Calculated properties

monoclinic HfO2 (space group P21/c), interstitial Ni, charge 0 / DFT (r2SCAN) / Bader charge on a single O atom at 1.9 Å from the defect centre, the lower of 2 distinct values there -1.33 e / O QTAIM charge (single atom, 1.9 Å from the defect centre, higher-valued of 2 site types there) -1.26 e / atoms-in-molecules (AIM) charge of one oxygen atom 2.0 Å from the defect's center -1.30 e / atoms-in-molecules (AIM) charge of one oxygen atom 2.3 Å from the defect's center -1.36 e / Hf Bader charge averaged over 2 atoms located 2.6 Å from the center of the defect 2.58 e / Hf Bader charge averaged over 3 atoms located 2.7 Å from the center of the defect 2.60 e
a-InZnO (In:Zn = 1:5), O atom (bonded to 1 In and 3 Zn; 3.89 Å from the defect) at interstitial H (charge -1; as a hydroxyl; nearest metals Zn at 2.4 Å, Zn at 2.4 Å, Zn at 2.6 Å, Zn at 2.8 Å and Zn at 2.9 Å) / LAK on r²SCAN geometries (remark: such values missed their lab check; a learned potential made the glass; it may ionize in a larger cell; metals trap two of the electrons, and in HSE06 such forms are almost never as stable as charge +1; includes a lasting rearrangement of the glass) / C_Q (e²qQ/h) of ¹⁷O 5.19 MHz
non-crystalline Al2O3 with 7.2 surface OH groups per square nanometer, reaction O-H* + WF6 → O-WF5* + HF at a full inhibitor layer of aniline (bound by aniline + OH* → C6H6N* + H2O; 4.5 per nm²), less one molecule per cell,, 1.11 nm² cell / optB88-vdW//r²SCAN+rVV10 (remark: not checked against measurements; from a constrained structure, not a true saddle; one patch of a glass that a learned potential made; the slab has a lower form; the true top may be higher) / E_TS − E(separated reactants) 0.90 eV / activation barrier from the adsorbed state 1.72 eV / change in transition-state energy on inhibition, inhibited minus uninhibited, most favourable site on each surface 1.53 eV
non-crystalline In–Ga–Zn oxide with [In]:[Ga]:[Zn] = 1:3:2, Zn atom (neighbours O at 1.92, 1.92 and 1.97 Å; H at 1.80 and 1.92 Å; nearest metal Zn at 2.94 Å; 1.8 Å from the defect) at an O vacancy holding two H (charge +1; as two H on metals; the missing O was bonded to 1 In, 1 Ga and 2 Zn; nearest metals Ga at 1.7 Å, Zn at 1.9 Å, Zn at 2.3 Å, In at 2.8 Å and Zn at 3.5 Å) / HSE06 on r²SCAN geometries (remark: a learned potential made the glass; this form is never the stable one in HSE06) / l = 0 component of the spin population in the atom's PAW augmentation sphere -0.002 electrons / n_p↑ − n_p↓ within the atomic PAW sphere 0.016 electrons / spin-up minus spin-down d occupation in the atom's PAW sphere 0.041 electrons
β-silicon nitride (space group P6_3/m, hexagonal), Sb replacing N, charge 0, on the N site with 3 Si at 1.73 to 1.74 Å / DFT (r2SCAN) (remark: such values missed their lab check; the frozen core may make Si's shifts 10 to 20% too large) / initial-state contribution to the Si 2p XPS binding-energy shift from the pristine crystal, averaged over 2 atoms 2.1 Å from the defect centre -0.45 eV / initial-state Si 2p core-level binding energy shift relative to the pristine crystal for an atom 2.2 Å from the defect center -0.14 eV / initial-state Si 2p core-level binding energy shift relative to the pristine crystal for an atom 3.1 Å from the defect center 0.20 eV / initial-state Si 2p core-level binding energy shift relative to the pristine crystal for an atom 3.7 Å from the defect center 0.17 eV / initial-state Si 2p core-level binding energy shift relative to the pristine crystal for an atom 4.3 Å from the defect center -0.20 eV
one Fe atom on free-standing monolayer 1T-PtS2 with two S vacancies, one in each face and as close as they can be, where it lands, in a periodic sheet of 46 atoms / r²SCAN+rVV10 / HOMO energy relative to the vacuum level on the atom's side -5.39 eV / LUMO energy relative to the vacuum level on the atom's side -4.87 eV
stepped 4H-SiC(000-1) surface with bilayer steps, H-terminated except at the reaction site, reaction SiH2Cl2(g) → SiHCl2* + H* (dissociative adsorption; SiHCl2 goes to the Si atom and H to the C atom) at an atom of a step's edge and the lower terrace's nearest (bare Si and bare C), 2.62 nm² cell / RPBE//r²SCAN+rVV10 (remark: not checked against measurements) / ΔE_ads before reaction (negative if bound) 0.17 eV / E(product) − E(separated reactants) -2.68 eV
gas-phase dissociative ionization e⁻ + InMe2(nPr) → InMe2⁺ + nPr + 2 e⁻ / CCSD(T)//ωB97X-D3(BJ) (remark: not checked against measurements) / thermochemical threshold at 0 K 8.43 eV
gaseous AlClI, name: chloroiodoaluminium / ωB97M-V//ωB97X-D3(BJ) (remark: not checked against measurements) / first vertical ionization energy 8.26 eV / VEA 1.98 eV / EA_adiab 2.61 eV / first VDE of the corresponding monoanion 3.02 eV
t-ZrO2:Er (P42/nmc) with 6.25% Er on the cation sublattice and 1.56% charge-compensating V_O on the O sublattice, clamped to the polar phase's (001) plane at +2% biaxial strain, in its own lowest orientation, one quasi-random Zr30Er2O63 cell / HSE06 on r²SCAN+rVV10 geometries (remark: not checked against measurements; the tetragonal cell is distorted, and is tetragonal only on average; 4f levels left out) / calculated E_gap (counting any defect levels) 5.59 eV
H-covered Si(100)-p(2×1) with all dimers doubly occupied (one H per dimer Si), Si atom (in H2ISi; bonded to 2 H and I, and to Si of the surface) of the adsorbed product of the step Si-H* + SiH2I2 → Si-SiH2I* + HI, coverage 0.85 per nm² / PBEsol ΔSCF on r²SCAN+rVV10 geometries (remark: not checked against measurements; the product may have lower forms) / Si 2p3/2 core-level shift relative to Si bonded to 2 H and 2 I in gas-phase SiH2I2 -2.62 eV
Pt adatom on free-standing graphene with a divacancy having 4 edge C atoms substituted by N / r²SCAN+rVV10 (remark: this method missed its lab check) / adsorption energy at the most stable site, relative to the isolated atom (positive = bound) 8.19 eV / relative energy of the deepest site (zero: Pt atom in its bulk) -2.08 eV / lowest-energy-site energy with respect to an adatom on the pristine monolayer -6.44 eV
diamond-cubic Ge (space group Fd-3m), Pt on Ge's site, net spin 1 μB at charge +1 and 0 μB at charge 0 / HISS (remark: the spin is unsure; this method missed its lab check) / (+/0) CTL above the VBM 0.12 eV / (+/0) CTL below the CBM 0.94 eV; vs measured: Ge (Fd-3m): defect level below the conduction band = 0.21 eV (for Pt, electron trap, donor assignment questioned, DLTS)
non-crystalline In2O3, O atom (bonded to 4 In; 3.02 Å from the defect) at an O vacancy holding one H (charge +1; as H on metal; the missing O was bonded to 3 In; nearest metals In at 1.6 Å, In at 2.2 Å, In at 2.4 Å, In at 3.1 Å and In at 3.8 Å) / LAK on r²SCAN geometries (remark: such values missed their lab check; a learned potential made the glass; includes a lasting rearrangement of the glass) / C_Q (e²qQ/h) of ¹⁷O 1.85 MHz
gas-phase dissociative electron attachment e⁻ + SnMe(NH2)3 → SnMe(NH2)2 + NH2⁻ / r²SCAN-D4//ωB97X-D3(BJ) (remark: not checked against measurements) / thermochemical threshold at 0 K 2.33 eV
CCHCHCHCHCC(ads) → CCCHCHCHCC(ads) + H(ads) on the Mo(110) surface / RPBE//rev-vdW-DF2 / E_TS − E_IS, with the adsorbed reactant as initial state 1.00 eV
AlH(iPr-amd) adsorbed on Al/Ni-terminated NiAl(110), iPr-amd: N,N'-diisopropylacetamidinate / optB88-vdW//rev-vdW-DF2 (remark: the same calculation in rev-vdW-DF2 missed its lab check) / formation energy w.r.t. Al(s) + CH4(g) + NH3(g) + H2(g) 3.80 eV
aqueous cleavage of the Si-Si bond of Si(OSiH3)(SiH3)(OH)-SiH3 (a cluster model of silicon with oxygen) by water, 3 further explicit waters, in pure water, associative path / r²SCAN-D4/SMD//B3LYP-D4 (remark: this method missed its lab check) / free energy of the pre-reaction complex with respect to the isolated reactants at 25 °C 12.6 kJ mol⁻¹ / ΔG for forming the first intermediate, an adduct, from the separate reactants at 25 °C 75.4 kJ mol⁻¹ / free energy of the second transition state (Si–Si bond breaking) with respect to the isolated reactants at 25 °C 77.5 kJ mol⁻¹ / ΔG(separated reactants → Int2) at 25 °C, with the bond cleaved and a new substituent on the central atom 61.1 kJ mol⁻¹ / product-complex free energy at 25 °C, referenced to the free reactants -93.9 kJ mol⁻¹
noncrystalline SiO2 surface with 4.1 OH per 100 Å², etch step (*O)SiF3 + H2S(g) → *OH + SiF3(SH)(g) (H2S breaking the last Si-O back bond; once the site has reacted with 2 HF), at the Si that starts bonded to F at 1.56, F at 1.57, F at 1.57 and O at 1.60 Å, whose 1.60 Å bond breaks, 1.45 nm² cell / HSE06-D3(BJ)//r²SCAN+rVV10 with a CCSD(T) cluster correction (remark: not checked against measurements; one patch of a glass that a learned potential made; one site of one small amorphous model; the surface is metastable, as it has a lower form) / energy of adsorption before reaction (negative = favourable) -0.42 eV / energy of reaction for infinitely separated reactants and products 1.03 eV / adsorbed product complex energy with respect to the isolated reactants 0.51 eV
gas-phase dissociative electron attachment e⁻ + nPrNH2 → CH3CH2CH2NH⁻ + H, parent molecule: propylamine / PBE0-D3(BJ)//ωB97X-D3(BJ) (remark: not checked against measurements) / thermochemical threshold at 0 K 3.59 eV
Al_Ti in the TiN(001)/m-HfO2(010)/TiN(001) stack, in the electrode's outer plane at interface 1, at a site bonded to 5 N + 1 O, 9.4×10¹³ per cm² / DFT (r2SCAN) (remark: one site in one model; not checked against measurements) / formation energy at the Fermi level of the electrode, with fcc Al and hcp Ti as reservoirs 1.47 eV
non-crystalline In–Ga–Zn oxide with [In]:[Ga]:[Zn] = 2:1:1, Zn atom (bonded to 5 O; 3.57 Å from the defect) at interstitial H (charge -1; as H on metal; nearest metals In at 1.8 Å, In at 2.3 Å, Zn at 2.4 Å, Zn at 3.0 Å and Zn at 3.1 Å) / LAK on r²SCAN geometries (remark: such values missed their lab check; a learned potential made the glass; usually not the lowest form at this charge) / nuclear quadrupole coupling constant C_Q of ⁶⁷Zn -26.0 MHz
wurtzite zinc oxide (space group P6_3mc, hexagonal), O-site vacancy neighboring Na replacing Zn, charge -1, atom: Zn with 3 O at 2.01 to 2.03 Å and 2 Zn at 2.72 to 2.73 Å, 1.7 Å from the defect / r²SCAN ΔSCF (remark: such values missed their lab check, which had only other elements) / Zn 2p XPS chemical shift relative to the defect-free host -0.06 eV / Zn 2p initial-state CLS vs. defect-free bulk 0.56 eV / screening contribution to the Zn 2p binding-energy shift with respect to the pristine crystal -0.62 eV
SiO2/Si0.5Ge0.5(001) stack with the Si0.5Ge0.5 coherently strained to silicon, Si atom (bonded to 1 H at 1.47 Å and 3 O at 1.61 to 1.64 Å; 3.6 Å into the amorphous SiO2 from the interface) in a stack / HSE06 ΔSCF (remark: atoms' shifts narrowly missed their lab check; one small model of the interface; the alloy is an ordered stand-in; the frozen core made Si's shifts 12% too large in test molecules; includes this model's interface dipole) / Si 2p core-level shift with respect to the mean binding energy in the Si0.5Ge0.5 interior 3.65 eV
O-vacancy defect in an a-In-Zn-O film composition of In:Zn = 1:2 (atomic), 156-atom sample no. 4 / DFT (r2SCAN) (remark: a learned potential made the glass; not checked against measurements) / long-range migration enthalpy E_m from the ground-state site, q = +2 1.08 eV
decomposition of surface-bound RuO4 to surface-bound RuO3 and O on Ru(0001) with 7.9 coadsorbed CO per nm², 1.02 nm² cell / optB88-vdW//rev-vdW-DF2 (remark: the same calculation in rev-vdW-DF2 missed its lab check on clean surfaces' barriers; a bond is so stretched that an adsorbate may be little more than its pieces; an adsorbed state may be short-lived; it may split as it lands; a ligand has nearly left the adsorbed molecule; the top lies below the separated reactants or products) / E_TS − E_IS, with the adsorbed reactant as initial state -0.11 eV
bare Ru(0001) versus amorphous Si3N4 with 4.3 NH2 and 4.3 NH per nm², initial uptake of bis(ethylcyclopentadienyl)ruthenium after the inhibitor hexamethyldisilazane (100 Pa; a layer with a one-molecule gap in each cell wherever it stays), precursor at 10 Pa / transition-state theory on r²SCAN+rVV10 (no better than guessing on published processes) (remark: this method missed its lab check on sticking probabilities; first steps on ideal surfaces, not a film's selectivity; one patch of a glass that a learned potential made; the slab has a lower form; this approach missed its lab check on selectivity; uptake on Ru(0001) may be too high; uptake on Si3N4 is rough) / orders of magnitude by which uptake on Ru(0001) is faster than on Si3N4 at 150 °C 24.2 / orders of magnitude by which uptake on Ru(0001) is faster than on Si3N4 at 250 °C 20.6 / orders of magnitude by which uptake on Ru(0001) is faster than on Si3N4 at 350 °C 18.1
non-crystalline InGaZnO4, In atom (bonded to 5 O at 2.03 to 2.31 Å), defect-free, quenched sample 2 / LAK on r²SCAN geometries (remark: such values missed their lab check, which had only other elements; a learned potential made the glass) / QCC C_Q for In-115 -304 MHz
the gas-phase dissociative electron attachment e⁻ + HfCpH2 → HfH2⁻ + Cp / PBE0-D3(BJ)//ωB97X-D3(BJ) (remark: not checked against measurements) / thermochemical threshold at 0 K 4.18 eV
non-crystalline SiCN hydrogenated to 21 at.% H (cell formula Si46N32C26H28), one Cl2 molecule, at one cell's lowest site, centred 2.22 Å from the nearest atom of the undisturbed glass, closest contact Cl to H 2.02 Å / rev-vdW-DF2 on r²SCAN+rVV10 geometries (remark: not checked against measurements; the glass is a bond-switching model; for the intact gas, which may also react with the glass; the gas is partly an ion, which semilocal DFT favours) / dissolution energy (referenced to the free gas, negative if favorable) -0.31 eV
TaCl5/Si2Cl6/H2 thermal ALD of TaSi2 (dosed in that order) on Si-terminated TaSi2(10-12), doses: 10 Pa for 2 s then 100 Pa for 10 s then 100 Pa for 10 s, with 5 s purges / a mean-field microkinetic model on rev-vdW-DF2 (worse than guessing on published processes) (remark: this model missed its lab check; some by-products' volatility is assumed; etching; that may be false, as this functional puts deposition too far uphill) / net Si loading per cycle at T = 400 °C -3.1 atoms/nm² / net Ta loading per cycle at T = 400 °C -1.5 atoms/nm²
gas-phase dissociative ionization e⁻ + FeCpH → FeH⁺ + Cp + 2 e⁻ / ωB97M-V//ωB97X-D3(BJ) (remark: not checked against measurements) / thermochemical threshold at 0 K 11.17 eV